Relaxed structures from a DFT study of cyclo[CCHCH2CHCHCHCHCH] adsorbed on Al/Cu-terminated θ-CuAl2(101)

They can include metastable forms and reference structures, such as a clean host or a free molecule. Learned potentials proposed many of the starting structures, and made any amorphous part.

A slab (Al48C8Cu24H8), relaxed in rev-vdW-DF2 with the first 30 atoms held:
88
Lattice="12.0884 0 0 -3.0221 11.6434 0 0 0 22.5" pbc="T T F"
Al 3.979 2.763 6
Al 10.023 2.763 6
Al 0.957 6.644 6
Al 7.001 6.644 6
Al -2.065 10.525 6
Al 3.979 10.525 6
Cu 0 1.254 6.348
Cu 6.044 1.254 6.348
Cu 3.022 5.135 6.348
Cu 9.066 5.135 6.348
Cu 0 9.016 6.348
Cu 6.044 9.016 6.348
Al 0.957 3.626 6.696
Al 7.001 3.626 6.696
Al 3.979 7.507 6.696
Al 10.023 7.507 6.696
Al 0.957 11.388 6.696
Al 7.001 11.388 6.696
Al 2.065 1.235 7.896
Al 8.11 1.235 7.896
Al -0.957 5.116 7.896
Al 5.088 5.116 7.896
Al 2.065 8.997 7.896
Al 8.11 8.997 7.896
Cu 3.022 3.607 8.244
Cu 9.066 3.607 8.244
Cu 0 7.488 8.244
Cu 6.044 7.488 8.244
Cu 3.022 11.369 8.244
Cu 9.066 11.369 8.244
Al 5.061 2.075 8.578
Al 11.101 2.078 8.585
Al 8.082 5.947 8.592
Al 2.062 5.964 8.602
Al -0.968 9.841 8.606
Al 5.053 9.85 8.562
Al 7.029 3.527 9.713
Al 7.014 11.327 9.738
Al 0.956 11.361 9.739
Al 0.966 3.558 9.756
Al 10.028 7.433 9.753
Al 3.985 7.475 9.751
Cu 2.997 2.034 10.134
Cu 9.048 2.022 10.143
Cu -0.016 5.918 10.15
Cu 9.047 9.795 10.143
Cu 6.025 5.901 10.165
Cu 2.961 9.841 10.164
Al 0.945 0.497 10.49
Al 6.985 0.486 10.523
Al 3.99 4.32 10.518
Al 10.018 4.357 10.502
Al 7.044 8.208 10.502
Al 0.957 8.262 10.49
Al 5.097 9.757 11.465
Al 2.007 5.833 11.642
Al 8.071 5.848 11.648
Al 5.004 1.926 11.696
Al 11.062 1.979 11.66
Al -1.024 9.766 11.651
Cu 6.103 4.205 11.946
Cu 2.974 0.442 12.027
Cu 9.09 0.392 12.024
Cu -0.01 4.286 12.02
Cu 3.066 8.16 11.957
Cu 9.093 8.168 12.035
Al 1.615 2.493 12.343
Al 4.703 6.345 12.292
Al -1.36 6.381 12.344
Al 7.708 10.252 12.33
Al 7.705 2.442 12.357
Al 1.611 10.381 12.352
C 2.269 9.084 13.75
H 4.251 9.837 13.694
C 3.654 8.939 13.923
C 4.51 6.498 14.36
C 1.253 8.282 14.407
H 0.307 8.823 14.544
H 3.666 4.534 14.552
C 3.384 5.595 14.555
C 2.04 5.817 14.748
H 5.427 6.038 14.764
C 4.376 7.961 14.822
H 1.475 4.897 14.929
C 1.198 6.985 14.857
H 5.391 8.351 14.991
H 0.232 6.735 15.311
H 3.863 7.957 15.804

A slab (Al48C8Cu24H8), relaxed in rev-vdW-DF2 with the first 30 atoms held:
88
Lattice="12.0884 0 0 -3.0221 11.6434 0 0 0 22.5" pbc="T T F"
Al 3.979 2.763 6
Al 10.023 2.763 6
Al 0.957 6.644 6
Al 7.001 6.644 6
Al -2.065 10.525 6
Al 3.979 10.525 6
Cu 0 1.254 6.348
Cu 6.044 1.254 6.348
Cu 3.022 5.135 6.348
Cu 9.066 5.135 6.348
Cu 0 9.016 6.348
Cu 6.044 9.016 6.348
Al 0.957 3.626 6.696
Al 7.001 3.626 6.696
Al 3.979 7.507 6.696
Al 10.023 7.507 6.696
Al 0.957 11.388 6.696
Al 7.001 11.388 6.696
Al 2.065 1.235 7.896
Al 8.11 1.235 7.896
Al -0.957 5.116 7.896
Al 5.088 5.116 7.896
Al 2.065 8.997 7.896
Al 8.11 8.997 7.896
Cu 3.022 3.607 8.244
Cu 9.066 3.607 8.244
Cu 0 7.488 8.244
Cu 6.044 7.488 8.244
Cu 3.022 11.369 8.244
Cu 9.066 11.369 8.244
Al 5.09 2.091 8.59
Al 11.085 2.07 8.598
Al 2.058 5.965 8.613
Al 8.074 5.964 8.586
Al -0.987 9.841 8.577
Al 5.064 9.836 8.576
Al 0.947 3.558 9.745
Al 10.026 7.453 9.725
Al 0.953 11.316 9.737
Al 7.024 11.305 9.711
Al 7.02 3.603 9.772
Al 4.002 7.477 9.763
Cu 2.979 2.044 10.135
Cu -0.038 5.911 10.135
Cu 2.995 9.784 10.13
Cu 9.054 9.804 10.13
Cu 9.027 2.052 10.2
Cu 6.009 5.941 10.194
Al 3.922 4.418 10.446
Al 7.052 0.394 10.468
Al 0.947 0.487 10.497
Al 7.025 8.231 10.52
Al 0.95 8.264 10.489
Al 9.937 4.403 10.581
Al 5.023 1.884 11.507
Al 11.078 1.983 11.629
Al -0.997 9.776 11.644
Al 1.955 5.901 11.703
Al 5.028 9.671 11.681
Al 8.042 5.951 11.776
Cu 9.126 0.323 11.947
Cu 5.99 4.199 11.936
Cu 3.017 0.429 12.024
Cu -0.004 4.298 12.02
Cu 2.977 8.218 12.036
Cu 9.141 8.219 12.008
Al 7.59 2.34 12.297
Al 1.614 2.487 12.339
Al -1.299 6.458 12.306
Al 7.722 10.228 12.348
Al 1.659 10.315 12.335
Al 4.558 6.439 12.37
C 5.7 5.415 13.686
H 4.293 3.839 13.85
C 5.354 4.09 13.983
C 6.942 6.099 14.04
H 6.84 7.192 13.971
C 7.448 2.516 14.388
C 8.167 5.747 14.617
H 7.539 1.463 14.699
C 8.68 3.219 14.666
H 9.56 2.572 14.77
C 8.936 4.562 14.819
C 6.107 3.105 14.852
H 8.747 6.641 14.871
H 5.429 2.258 15.034
H 9.969 4.785 15.106
H 6.283 3.588 15.834

A slab (Al48C8Cu24H8), relaxed in rev-vdW-DF2 with the first 30 atoms held:
88
Lattice="12.0884 0 0 -3.0221 11.6434 0 0 0 22.5" pbc="T T F"
Al 3.979 2.763 6
Al 10.023 2.763 6
Al 0.957 6.644 6
Al 7.001 6.644 6
Al -2.065 10.525 6
Al 3.979 10.525 6
Cu 0 1.254 6.348
Cu 6.044 1.254 6.348
Cu 3.022 5.135 6.348
Cu 9.066 5.135 6.348
Cu 0 9.016 6.348
Cu 6.044 9.016 6.348
Al 0.957 3.626 6.696
Al 7.001 3.626 6.696
Al 3.979 7.507 6.696
Al 10.023 7.507 6.696
Al 0.957 11.388 6.696
Al 7.001 11.388 6.696
Al 2.065 1.235 7.896
Al 8.11 1.235 7.896
Al -0.957 5.116 7.896
Al 5.088 5.116 7.896
Al 2.065 8.997 7.896
Al 8.11 8.997 7.896
Cu 3.022 3.607 8.244
Cu 9.066 3.607 8.244
Cu 0 7.488 8.244
Cu 6.044 7.488 8.244
Cu 3.022 11.369 8.244
Cu 9.066 11.369 8.244
Al 5.081 2.085 8.612
Al 11.096 2.082 8.586
Al 2.037 5.961 8.578
Al 8.086 5.956 8.576
Al -1.002 9.833 8.598
Al 5.091 9.854 8.591
Al 0.959 3.573 9.724
Al 3.976 7.438 9.739
Al 10.046 7.426 9.712
Al 0.949 11.321 9.745
Al 7.023 3.599 9.764
Al 7.019 11.366 9.773
Cu 2.984 2.031 10.134
Cu -0.011 5.925 10.13
Cu 6.018 5.907 10.13
Cu 2.982 9.807 10.137
Cu 9.029 2.062 10.194
Cu 9.028 9.816 10.198
Al 6.946 0.535 10.447
Al 3.971 4.386 10.488
Al 10.044 4.356 10.517
Al 7.051 8.163 10.472
Al 0.95 8.251 10.498
Al 0.873 0.522 10.577
Al 5.029 9.655 11.512
Al 2.026 5.898 11.645
Al -1.01 9.745 11.629
Al 4.972 2.02 11.701
Al 8.05 5.795 11.68
Al 11.064 2.078 11.763
Cu 9.018 0.327 11.94
Cu 9.125 8.09 11.948
Cu 3.017 0.417 12.019
Cu 0.076 4.341 12.007
Cu 5.998 4.339 12.034
Cu 3.02 8.195 12.026
Al 1.722 2.577 12.305
Al -1.345 6.351 12.347
Al 4.681 6.435 12.335
Al 7.607 10.12 12.302
Al 1.615 10.252 12.34
Al 7.563 2.548 12.369
C 8.713 1.544 13.688
H 4.321 11.581 13.864
C 8.398 0.214 13.992
C 9.936 2.262 14.042
H 9.807 3.351 13.963
C 7.508 10.334 14.391
C 11.169 1.943 14.615
H 7.63 9.29 14.72
C 8.724 11.071 14.659
C -0.12 0.776 14.813
H -2.467 10.448 14.758
H -0.36 2.852 14.866
C 6.156 10.895 14.863
H 0.908 1.024 15.097
H 5.499 10.034 15.056
H 6.329 11.389 15.84

A slab (Al48C8Cu24H8), relaxed in rev-vdW-DF2 with the first 30 atoms held:
88
Lattice="12.0884 0 0 -3.0221 11.6434 0 0 0 22.5" pbc="T T F"
Al 3.979 2.763 6
Al 10.023 2.763 6
Al 0.957 6.644 6
Al 7.001 6.644 6
Al -2.065 10.525 6
Al 3.979 10.525 6
Cu 0 1.254 6.348
Cu 6.044 1.254 6.348
Cu 3.022 5.135 6.348
Cu 9.066 5.135 6.348
Cu 0 9.016 6.348
Cu 6.044 9.016 6.348
Al 0.957 3.626 6.696
Al 7.001 3.626 6.696
Al 3.979 7.507 6.696
Al 10.023 7.507 6.696
Al 0.957 11.388 6.696
Al 7.001 11.388 6.696
Al 2.065 1.235 7.896
Al 8.11 1.235 7.896
Al -0.957 5.116 7.896
Al 5.088 5.116 7.896
Al 2.065 8.997 7.896
Al 8.11 8.997 7.896
Cu 3.022 3.607 8.244
Cu 9.066 3.607 8.244
Cu 0 7.488 8.244
Cu 6.044 7.488 8.244
Cu 3.022 11.369 8.244
Cu 9.066 11.369 8.244
Al 5.084 2.084 8.611
Al 11.094 2.076 8.594
Al 2.036 5.964 8.586
Al 8.099 5.964 8.596
Al -0.968 9.839 8.597
Al 5.061 9.831 8.589
Al 0.965 3.57 9.742
Al 7.001 3.595 9.746
Al 10.053 7.433 9.732
Al 3.983 7.444 9.756
Al 0.964 11.333 9.758
Al 6.955 11.334 9.765
Cu 3.02 2.054 10.145
Cu 6.034 5.925 10.13
Cu 2.987 9.802 10.138
Cu 9.034 2.07 10.166
Cu -0.017 5.915 10.152
Cu 9.056 9.805 10.15
Al 1.008 0.536 10.477
Al 6.97 0.538 10.471
Al 3.989 4.397 10.506
Al 10.008 4.387 10.529
Al 0.964 8.238 10.508
Al 7.038 8.254 10.534
Al 11.113 2.036 11.62
Al 5.06 9.694 11.584
Al -0.97 9.773 11.639
Al 5.078 2.053 11.69
Al 2.028 5.884 11.667
Al 8.038 5.87 11.714
Cu 8.988 0.332 11.968
Cu 3.071 0.455 12.043
Cu 0.038 4.31 12.034
Cu 6.033 4.353 12.044
Cu 3.032 8.195 12.037
Cu 9.131 8.172 11.976
Al 8.242 10.861 12.247
Al 1.789 2.63 12.337
Al 7.879 2.823 12.34
Al 4.718 6.457 12.349
Al 1.669 10.285 12.341
Al -1.349 6.382 12.36
H 6.985 0.425 13.663
C 8.759 1.607 13.707
C 8.015 0.481 14.041
C 10.093 1.856 14.267
C 8.329 11.196 14.313
H 10.314 2.909 14.481
C 11.112 0.981 14.576
H 7.99 9.083 14.615
H -2.718 10.949 14.571
C 7.461 10.043 14.67
H -0.08 1.485 14.959
C 6.158 9.998 14.997
H 5.716 9.02 15.201
C 5.27 11.198 15.208
H 4.298 10.849 15.585
H 8.747 0.172 16.005

A slab (Al48C8Cu24H8), relaxed in rev-vdW-DF2 with the first 30 atoms held:
88
Lattice="12.0884 0 0 -3.0221 11.6434 0 0 0 22.5" pbc="T T F"
Al 3.979 2.763 6
Al 10.023 2.763 6
Al 0.957 6.644 6
Al 7.001 6.644 6
Al -2.065 10.525 6
Al 3.979 10.525 6
Cu 0 1.254 6.348
Cu 6.044 1.254 6.348
Cu 3.022 5.135 6.348
Cu 9.066 5.135 6.348
Cu 0 9.016 6.348
Cu 6.044 9.016 6.348
Al 0.957 3.626 6.696
Al 7.001 3.626 6.696
Al 3.979 7.507 6.696
Al 10.023 7.507 6.696
Al 0.957 11.388 6.696
Al 7.001 11.388 6.696
Al 2.065 1.235 7.896
Al 8.11 1.235 7.896
Al -0.957 5.116 7.896
Al 5.088 5.116 7.896
Al 2.065 8.997 7.896
Al 8.11 8.997 7.896
Cu 3.022 3.607 8.244
Cu 9.066 3.607 8.244
Cu 0 7.488 8.244
Cu 6.044 7.488 8.244
Cu 3.022 11.369 8.244
Cu 9.066 11.369 8.244
Al 5.079 2.084 8.605
Al 11.098 2.082 8.562
Al 2.042 5.965 8.578
Al 8.088 5.961 8.576
Al -0.982 9.838 8.59
Al 5.073 9.847 8.571
Al 0.969 3.572 9.731
Al 7.001 3.608 9.727
Al 3.979 7.443 9.745
Al 10.046 7.417 9.732
Al 7.03 11.312 9.743
Al 0.961 11.318 9.756
Cu 3.003 2.033 10.143
Cu -0.01 5.912 10.132
Cu 6.01 5.928 10.121
Cu 2.993 9.8 10.145
Cu 9.019 2.06 10.177
Cu 9.063 9.777 10.153
Al 0.966 0.457 10.527
Al 7.022 0.473 10.528
Al 3.952 4.393 10.48
Al 10.02 4.394 10.492
Al 0.94 8.249 10.507
Al 7.01 8.185 10.519
Al 11.146 2.069 11.474
Al 5.043 2.015 11.638
Al 5.017 9.693 11.584
Al 8.03 5.81 11.67
Al 1.995 5.873 11.663
Al -1.014 9.735 11.688
Cu 3.046 0.416 12.028
Cu 9.146 0.433 11.959
Cu 0.032 4.298 12.024
Cu 5.995 4.323 11.978
Cu 9.137 8.062 11.988
Cu 3.009 8.166 12.022
Al 1.688 2.525 12.32
Al 4.654 6.383 12.34
Al 7.794 10.058 12.282
Al 1.64 10.251 12.342
Al 7.713 2.632 12.351
Al -1.331 6.334 12.365
H 11.172 1.014 13.67
C 6.77 11.053 13.694
C 10.123 0.762 13.891
C 5.679 10.303 14.306
C 8.051 2.276 14.392
H 5.892 9.227 14.355
C 6.871 1.5 14.733
C 9.441 1.763 14.787
H 5.964 2.108 14.841
H 7.912 3.31 14.752
H 10.107 2.636 14.867
C 4.47 10.633 14.889
C 6.674 0.16 14.971
H 3.957 9.752 15.29
H 2.634 11.57 15.301
H 9.365 1.324 15.801
